At the r2SCAN+rVV10 level, the reaction Ti-O + HCl → Ti-Cl + H-O of one molecule with one Ti-O bond in a-TiO$_{2}$ (one typical site with d(Ti–O) = 2.03 Å, CN(attacked Ti) = 6 O, CN(leaving O) = 3 Ti, ∠Ti–O–Ti = 107° and 118° to this bond, no molecule present yet) (remark: a learned potential made the glass) shows an attacked-Ti Bader charge of 2.35 e and a net Bader charge on the departing O of -1.19 e.